Computed values

Ru(0001) with one hcp-bound O atom per four top-layer Ru atoms (2×2 periodicity), surface Ru atom (bonded to 9 Ru, and to 2 C of the adsorbate; 1.2 Å below the adsorbate-free surface's top heavy atom) beside the adsorbed product of the step RuCp2 → C10H9Ru* + H* (RuCp2 dissociates at a C-H bond of a ring), surface coverage 0.99 nm⁻²
functional: r2SCAN on r2SCAN+rVV10 geometries
remark: the product may have lower forms
net Bader charge of the ruthenium atom in the ground state: 0.09 e
Bader charge of Ru with the core hole (hole charge included): -0.20 e